DFT results

With DFT-r2SCAN, we obtain for cubic Ge3P4 [P-43m] a rigidity modulus of 48 GPa and a Young's modulus of elasticity of 116 GPa.